* CdMnSe₂ (space group Pm, #6): DFT (LDA) (remark: doubtful) hole mass (harmonic mean over directions) 0.397 m_e
* sodium bromide (space group Fm3̄m, #225), fixed AgBr cell: DFT-PBEsol hole mass (harmonic mean over directions) 0.832 m_e
* GeBiSbSe₄ (space group R3m, #160), fixed SnBiSbSe₄ cell: rev-vdW-DF2 (remark: doubtful: the gap is so narrow that the bands may be inverted) hole mass (harmonic mean over directions) 0.634 m_e
* TiSi₃O₈ (space group P4̄m2, #115), uniaxial strain ∥ [001]: +2%: DFT (r2SCAN) (remark: doubtful) hole mass (harmonic mean over directions) 1.565 m_e
* Ta2NbSbO10 (space group Pm): DFT-PBE (remark: doubtful) hole mass (harmonic mean over directions) 1.794 m_e
* MgSnS₂ (space group P4/nmm, #129), at p = 2 GPa: DFT (LDA) hole mass (harmonic mean over directions) 0.886 m_e
* ordered As₂Se₁.₅S₁.₅, 2D sheet, +2% uniaxial strain along the shortest lattice vector: DFT-PBEsol (remark: doubtful: it relaxed to a cell whose proportions differ from the given one's by over 8%) hole mass (harmonic mean over directions) 0.580 m_e, energy relative to the unstrained cell 0.446 meV/atom, uniaxial stress, positive in tension 0.169 N/m
* ordered MgGe₀.₅Si₀.₅N₂ (space group P2₁, #4), +1% isotropic strain within the (010) plane: PBE+D3 hole mass (harmonic mean over directions) 1.545 m_e
* Ga3Se2S, sheet: DFT-PBE (remark: doubtful) hole mass (harmonic mean over directions) 8.880 m_e
* YGe₂TaO₆ (space group Fm3̄m, #225), fixed ScGe₂TaO₆ cell: DFT-PBE (remark: doubtful) hole mass (harmonic mean over directions) 0.482 m_e
* ZnAl2ZrN4 (space group Pm), at 3 GPa: DFT-PBEsol (remark: doubtful) hole mass (harmonic mean over directions) 2.005 m_e
* WSeTe (space group P-6m2), -0.75% biaxial strain in the (0001) plane: rev-vdW-DF2 hole mass (harmonic mean over directions) 0.651 m_e, energy relative to the unstrained cell 1.600 meV/atom, mean in-plane stress, positive in tension -1.440 GPa